Simulation summary

Compound & Symmetry & Case & Theory & Remark & Result \\
\hline
IrPtPd2Ge4 & Pm & - & DFT (r2SCAN) & - & theoretical density 11.56 g/cc; mean nearest-neighbor separation 2.466 Å; a-axis length 5.678 Å; unit-cell edge length b 3.638 Å; unit-cell edge length c 6.195 Å; lattice parameter β (conventional cell) 90.14 degrees \\
barium scandium tin oxide Ba2ScSnO6 & Fm-3m & - & BEEF-vdW & - & electronic density of states near the Fermi level (within about 0.4 eV) 0.732 states/eV per atom \\
Ti3VWC5 & R3m & neutral V vacancy, 40-atom cell & hybrid DFT (HSE06) & - & electronic density of states near the Fermi level (within about 0.4 eV) 0.200 states/eV per atom \\
InAl5P4Sb2 & P3m1 & neutral aluminum-site vacancy (VAl) (site 1 of 5), 48-site supercell & DFT (r2SCAN) & - & average outward displacement of the defect's nearest neighbors -0.028 Å; largest displacement of a host atom 0.171 Å \\
Sc2MnRh5B2 & P4/mbm & Co substituting for Mn, 1 in 4 & r²SCAN+rVV10 & not the ground state & substitutional energy 0.92 eV \\
Ga4AlN2P3 & R3m & - & DFT (r2SCAN) & - & a-axis length 3.600 Å; unit-cell edge length c 44.20 Å; theoretical density 4.287 g/cc; mean nearest-neighbor separation 2.107 Å; shortest interatomic contact 1.880 Å \\
SrIn5 intermetallic & F-43m & neutral indium self-interstitial (In_i), 24-site supercell & DFT (PBEsol) & - & electronic density of states near the Fermi level (within about 0.4 eV) 0.470 states/eV per atom \\
U2N2Te & I4/mmm & (101) facet, 7.3 Å thick & DFT (PBEsol) & - & workfunction 2.25 eV \\
lanthanum gold oxide LaAuO3 & P21/m & - & DFT (r2SCAN) & - & hole conductivity effective mass (directional harmonic mean) 1.893 m_0 \\
Ca3Lu4O9 & R3 & neutral Lu interstitial, 32-atom cell & DFT (PBEsol) & - & calculated largest eigenvalue gap in the neighborhood of the Fermi level 2.923 eV; calculated highest occupied to lowest unoccupied eigenvalue gap 0.000 eV \\
iridium gallium germanide IrGaGe2 & Cmcm & (110) facet, 10.7 Å thick & MACE-MPA-0 (machine-learned potential) & - & surface formation energy 1.10 J/m2 \\
Sc2CuGa2 intermetallic & C2/m & (010) facet, 6.2 Å thick & DFT (PBEsol) & - & surface formation energy 1.72 J/m2 \\